crystal & space group & system & theory & remark & result \\
\hline
(1 1 0)-oriented Heusler SnMnNi$_{2}$ surface & Fm-3m, #225 & 6.3 Å slab & PBEsol & - & near-Fermi-level density of states (DOS, window half-width ≈ 0.2 eV) 0.587 states/eV per atom; spin polarization near the Fermi level -17.54 %; maximum atom-resolved spin moment 3.774 μB \\
Ta & - & (111) film, about 10 Å thick, with Au for the outermost Ta & PBEsol & - & near-Fermi-level density of states (DOS, window half-width ≈ 0.2 eV) 1.166 states/eV per atom \\
PdNiSi2 & P21/m & (110) surface, 8.6 Å film & PBE & - & near-Fermi-level density of states (DOS, window half-width ≈ 0.2 eV) 0.331 states/eV per atom \\
(1 1 0)-oriented Ti$_{2}$Hf surface & C2/m, #12 & 5.7 Å slab & PBE & - & near-Fermi-level density of states (DOS, window half-width ≈ 0.2 eV) 1.208 states/eV per atom \\
(11-20)-oriented ZnCu$_{3}$ surface & R-3m, #166 & 3.8 Å slab & LDA & - & near-Fermi-level density of states (DOS, window half-width ≈ 0.2 eV) 0.318 states/eV per atom \\
delta′-Ti2N & I41/amd & - & PBE & - & near-Fermi-level density of states (DOS, window half-width ≈ 0.2 eV) 0.446 states/eV per atom \\
ε-FeSi-type NiSi & - & - & LDA & - & near-Fermi-level density of states (DOS, window half-width ≈ 0.2 eV) 0.324 states/eV per atom \\
In$_{2}$AsBi & P4mm, #99 & 2D sheet, number of layers: 3 & PBEsol+D3 & - & near-Fermi-level density of states (DOS, window half-width ≈ 0.2 eV) 0.298 states/eV per atom \\
IrCuAl2 & - & (110) film, about 8 Å thick, with Ta for the outermost Al & rSCAN & - & near-Fermi-level density of states (DOS, window half-width ≈ 0.2 eV) 0.530 states/eV per atom \\
MoGeSi & I4mm & (110) surface, 7.0 Å film & PBE & - & near-Fermi-level density of states (DOS, window half-width ≈ 0.2 eV) 0.708 states/eV per atom \\
HfTaO4 & R-3m & - & PBE & - & near-Fermi-level density of states (DOS, window half-width ≈ 0.2 eV) 0.881 states/eV per atom \\
(3 1 1)-oriented Al$_{2}$Pd surface & Fm-3m, #225 & 3.6 Å slab & PBEsol & doubtful & near-Fermi-level density of states (DOS, window half-width ≈ 0.2 eV) 0.704 states/eV per atom \\
HfZrTaS6 & Cm & sheet, 1 layer & PBEsol & - & near-Fermi-level density of states (DOS, window half-width ≈ 0.2 eV) 0.309 states/eV per atom \\
(0 1 0)-oriented NbTiZrN$_{3}$ surface & Imm2, #44 & 8.8 Å slab & WC & - & near-Fermi-level density of states (DOS, window half-width ≈ 0.2 eV) 0.455 states/eV per atom \\
Mg2Cu & Fddd & (010) surface, 8.9 Å film & LDA & doubtful & near-Fermi-level density of states (DOS, window half-width ≈ 0.2 eV) 0.379 states/eV per atom \\
(0 1 0)-oriented TiZrHf$_{2}$N$_{4}$ surface & C2/m, #12 & 6.3 Å slab & r2SCAN & - & near-Fermi-level density of states (DOS, window half-width ≈ 0.2 eV) 0.497 states/eV per atom \\